Computed values

With DFT (r2SCAN), we obtain for Zr6CoAl2 in P-62m a percent change of axes for 1 percent of volume (a) of 0.32 and a percent change of axes for 1 percent of volume (c) of 0.36.
Calculations on Ti4N3 in R-3m with DFT (r2SCAN) yield a percent change of axes for 1 percent of volume (a) of 0.33 and a percent change of axes for 1 percent of volume (c) of 0.34.
With DFT (r2SCAN), we obtain for Ru3W in P6_3/mmc a percent change of axes for 1 percent of volume (a) of 0.35 and a percent change of axes for 1 percent of volume (c) of 0.30.
Calculations on NiSeO4 (nickel selenate) in Cmcm with r2SCAN+U yield a percent change of axes for 1 percent of volume (a) of 0.10, a percent change of axes for 1 percent of volume (b) of 0.39 and a percent change of axes for 1 percent of volume (c) of 0.51.
With DFT (r2SCAN), we obtain for B4CuO10Y2 in P2_1/c a percent change of axes for 1 percent of volume (a) of 0.38, a percent change of axes for 1 percent of volume (b) of 0.38 and a percent change of axes for 1 percent of volume (c) of 0.24.
With DFT (r2SCAN), we obtain for YZnAl in P63/mmc a percent change of axes for 1 percent of volume (a) of 0.22 and a percent change of axes for 1 percent of volume (c) of 0.56.
With r2SCAN+rVV10, we obtain for AsHgSb in R3m a percent change of axes for 1 percent of volume (a) of 0.00 and a percent change of axes for 1 percent of volume (c) of 1.00.
With DFT (r2SCAN), we obtain for Cu2MgSiSe2S2 in C2 a percent change of axes for 1 percent of volume (a) of 0.39, a percent change of axes for 1 percent of volume (b) of 0.28 and a percent change of axes for 1 percent of volume (c) of 0.30.
Calculations on BiCuSr in P6_3/mmc with r2SCAN+rVV10 yield a percent change of axes for 1 percent of volume (a) of 0.21 and a percent change of axes for 1 percent of volume (c) of 0.57.
With DFT (r2SCAN), we obtain for Ba10O24P6S in P-3 a percent change of axes for 1 percent of volume (a) of 0.37 and a percent change of axes for 1 percent of volume (c) of 0.27.
With DFT (r2SCAN), we obtain for Ti5AlSb2 in I4/mcm a percent change of axes for 1 percent of volume (a) of 0.30 and a percent change of axes for 1 percent of volume (c) of 0.40.
Calculations on 1T-cobalt ditelluride with r2SCAN+rVV10 yield a percent change of axes for 1 percent of volume (a) of 0.15 and a percent change of axes for 1 percent of volume (c) of 0.71.
With DFT (r2SCAN), we obtain for InO9V3 in C2/c a percent change of axes for 1 percent of volume (a) of 0.44, a percent change of axes for 1 percent of volume (b) of 0.13 and a percent change of axes for 1 percent of volume (c) of 0.47.
With DFT (r2SCAN), we obtain for TiSe (titanium monoselenide) in Pnma a percent change of axes for 1 percent of volume (a) of 0.25, a percent change of axes for 1 percent of volume (b) of 0.38 and a percent change of axes for 1 percent of volume (c) of 0.37.
With DFT (r2SCAN), we obtain for La3O3S in R-3 a percent change of axes for 1 percent of volume (a) of 0.29 and a percent change of axes for 1 percent of volume (c) of 0.42.
Calculations on ordered ZnSe0.5S0.5 in P-4m2 with DFT (r2SCAN) yield a percent change of axes for 1 percent of volume (a) of 0.34 and a percent change of axes for 1 percent of volume (c) of 0.33.
With DFT (r2SCAN), we obtain for YNiIn2 in Cmcm a percent change of axes for 1 percent of volume (a) of 0.26, a percent change of axes for 1 percent of volume (b) of 0.41 and a percent change of axes for 1 percent of volume (c) of 0.33.
With DFT (r2SCAN), we obtain for α-MgNa2Pb a percent change of axes for 1 percent of volume (a) of 0.25 and a percent change of axes for 1 percent of volume (c) of 0.51.
With r2SCAN+rVV10, we obtain for TcH3C2O2Cl2 in P-1 a percent change of axes for 1 percent of volume (a) of 0.15, a percent change of axes for 1 percent of volume (b) of 0.45 and a percent change of axes for 1 percent of volume (c) of 0.50.
With r2SCAN+rVV10, we obtain for chalcopyrite lithium indium telluride in I-42d a percent change of axes for 1 percent of volume (a) of 0.40 and a percent change of axes for 1 percent of volume (c) of 0.20.
Calculations on δ-Al3FeSi2 in Pbcn with DFT (r2SCAN) yield a percent change of axes for 1 percent of volume (a) of 0.34, a percent change of axes for 1 percent of volume (b) of 0.34 and a percent change of axes for 1 percent of volume (c) of 0.32.
Calculations on BaCuO7P2 in P-1 with DFT (r2SCAN) yield a percent change of axes for 1 percent of volume (a) of 0.10, a percent change of axes for 1 percent of volume (b) of 0.68 and a percent change of axes for 1 percent of volume (c) of 0.26.
With r2SCAN+U, we obtain for YCrO4 in I4122 a percent change of axes for 1 percent of volume (a) of 0.41 and a percent change of axes for 1 percent of volume (c) of 0.19.
Calculations on CaV2O5 in Pmmn with r2SCAN+U yield a percent change of axes for 1 percent of volume (a) of 0.07, a percent change of axes for 1 percent of volume (b) of 0.21 and a percent change of axes for 1 percent of volume (c) of 0.72.